{"compound": "CdZnTe2(100) [zincblende (110)] on a GaSb(110) substrate", "method": "HSE", "remark": "not checked against measurements", "band offset VBM(CdZnTe2) − VBM(GaSb) [eV]": -0.72, "band offset CBM(CdZnTe2) − CBM(GaSb) [eV]": 0.17}
{"compound": "hexagonal CuI(11-20) on a BiGaO3(100) substrate", "method": "r2SCAN+rVV10 with HSE06 band edges", "band offset VBM(CuI) − VBM(BiGaO3) [eV]": 2.19, "band offset CBM(CuI) − CBM(BiGaO3) [eV]": 1.84}